Computed values

Al4N3P in P3m1 / optB88-vdW / average DOS within approximately ±0.2 eV of the Fermi level 0.043 states/eV per atom
CuNb<sub>2</sub>Se<sub>6</sub> in #12 / r²SCAN+D3(BJ) / average DOS within approximately ±0.2 eV of the Fermi level 0.376 states/eV per atom
PdAgF<sub>4</sub> in #12, (100) surface plane, 10.7 Å thick layer / DFT-r2SCAN / average DOS within approximately ±0.2 eV of the Fermi level 0.291 states/eV per atom
MgAu<sub>2</sub>Bi in #123, (110) surface plane, 7.3 Å thick layer / PBEsol+D3 / average DOS within approximately ±0.2 eV of the Fermi level 0.373 states/eV per atom